DFT results

crystal & space group & case & method & remark & result & measured \\
\hline
ordered Sc$_{0.5}$In$_{0.5}$N & P4/mmm, no. 123 & - & rSCAN & doubtful: it includes the strain energy of another functional's geometry & energy of formation -1.0 eV/atom & - \\
Ni$_{3}$Sb & Pmmn, no. 59 & (100) slab, 4.2 Å film & PBEsol & - & work function 4.6 eV & - \\
Cu3Sn & P63/mmc & Sb substituting for Sn, 1 in 6 & r2SCAN & - & density of states within about 0.4 eV of the Fermi level 0.247 states/eV per atom & - \\
ordered CdSe$_{0.5}$S$_{0.5}$ & P-4m2, no. 115 & - & LDA & - & bulk modulus 60 GPa & - \\
WMo3SeTe7 & Pm & sheet, 1 layer & vdW-DF-cx & - & work function 4.5 eV & - \\
C$_{3}$Nb$_{2}$Ta & P-3m1, no. 164 & molybdenum at the niobium position, 1 in 8 & PBEsol & - & density of states within about 0.4 eV of the Fermi level 0.343 states/eV per atom & - \\
calcite-type CMgO$_{3}$ & - & nitrogen at the oxygen position, 1 in 18 & HSE06@PBE & - & calculated widest gap near the Fermi level 3.194 eV; calculated gap between filled and empty levels 3.097 eV; net spin moment of the cell 1 μB; largest spin moment on one atom 0.288 μB & - \\
O$_{5}$Ta$_{2}$ & Pmmn, no. 59 & (010) slab, 6.5 Å film & PBE0@PBE & - & calculated band gap 4.5 eV & bulk O5Ta2 (phase not stated): band gap 4.2 eV (300 K) \\